Computed values

crystal & symmetry & case & method & remark & result \\
\hline
Ta4Au & Fmmm, orthorhombic & - & DFT (r2SCAN) & - & density of electronic states g(E) within roughly 0.2 eV on either side of the Fermi level 0.892 states/eV per atom \\
SbAlF6 & R-3, rhombohedral & - & SCAN+rVV10 & doubtful: it includes the strain energy of another functional's geometry & enthalpy of formation -3.12 eV/atom \\
Cs3ClBr2 & P-3m1, trigonal & - & vdW-DF3-opt2 & - & lowest optical phonon frequency at Γ (imaginary shown as negative) 42.15 cm-1 \\
TiMoCN & P-6, hexagonal & - & DFT (r2SCAN) & - & density of electronic states g(E) within roughly 0.4 eV on either side of the Fermi level 0.422 states/eV per atom \\
Pd3Pt3Ag2 & C2/m, monoclinic & - & DFT (r2SCAN) & - & calculated E_g 0.00 eV \\
Ba2Ag5BiSe5S & Cm, monoclinic & - & rev-vdW-DF2 & - & calculated E_g 0.81 eV \\
Zn5SSe4 & I4/mmm, tetragonal & - & MACE-MPA-0 (machine-learned potential) & - & enthalpy of formation -0.44 eV/atom \\
Zr3Ti6CN2 & C2/m & +2.4% biaxial strain in the (001) plane, other dimensions held & DFT (r2SCAN) & - & mean nearest-neighbour (NN) spacing 2.149 Å; distance from carbon to the closest atom in its first coordination shell 2.099 Å; longest center-to-vertex distance in the C coordination polyhedron 2.369 Å \\
TiPd & P4/mmm, tetragonal & - & hybrid DFT (HSE06) & - & density of electronic states g(E) within roughly 0.4 eV on either side of the Fermi level 0.809 states/eV per atom; ω_max(Γ) of the simulation cell 248.9 cm-1 \\
In4SSe3Te2 & R3m, rhombohedral & fixed Sb4SSe3Te2 cell & r²SCAN+D3(BJ) & - & density of electronic states g(E) within roughly 0.2 eV on either side of the Fermi level 0.146 states/eV per atom \\
Cs3VO4 & Imm2, orthorhombic & - & SG4 & doubtful & hole conductivity effective mass (directional harmonic mean) 4.069 m0 \\
YInAl2N4 & I-4 & +4.5% biaxial strain in the (001) plane, other dimensions held & hybrid DFT (HSE06) & - & calculated E_g 2.51 eV \\
MnFe2Si & Fm-3m & +1.2% shear strain between [110] and [001] & hybrid DFT (HSE06) & doubtful: the cells may be in different spin or electronic states, so their differences needn't come from the stated change; without LO-TO splitting & highest Γ-point phonon frequency 450 cm-1 \\
PbS2 & I4/mcm, tetragonal & uniaxially strained by +2.4% along [100] & hybrid DFT (HSE06) & - & mean atomic volume 23.9 Å3/atom \\
Ta2CrFe & Fm-3m, cubic & +3% biaxial strain in (001), no Poisson relaxation & DFT (r2SCAN) & without LO-TO splitting & highest Γ-point phonon frequency 291 cm-1 \\
In2MnHgF6 & Fm-3m, cubic & - & hybrid DFT (HSE06) & - & enthalpy of formation -1.86 eV/atom \\
CaPb2WO6 & C2/m, monoclinic & - & hybrid DFT (HSE06) & - & lowest optical phonon frequency at Γ (imaginary shown as negative) -40.08 cm-1 \\
AlPSe3 & C2/m, monoclinic & - & HSE06+D3(BJ) & - & enthalpy of formation -0.41 eV/atom \\
Rb2LuGaBrCl5 & P1, triclinic & - & PET-OMAD-S (machine-learned potential) & doubtful: the cell and its end members may not have kept one structure & ΔH_mix relative to Rb2LuGaBr6 (R-3) and Rb2LuGaCl6 (R-3) -5.180 meV/atom \\
Co2AlSi2 & P-3m1, trigonal & - & DFT (PBEsol) & - & mean atomic volume 12.0 Å3/atom \\
HfV2N & P4/nmm, tetragonal & - & DFT (PBEsol) & - & lowest optical phonon frequency at Γ (imaginary shown as negative) 89.87 cm-1 \\
TlScF6 & R-3, rhombohedral & uniaxially strained by +1.2% along [0001] & vdW-DF2 & - & mean atomic volume 15.3 Å3/atom \\
Sr2CoO2Cl2 & I4/mmm, tetragonal & - & HISS & - & mean atomic volume 17.8 Å3/atom \\
CdZnSSe & R3m, rhombohedral & ε = -4.5% along [0001], all other strain components zero & DFT (PBEsol) & - & energy difference ΔE with respect to the unstrained lattice 18.61 meV/atom; uniaxial tensile stress (negative in compression) -5.410 GPa \\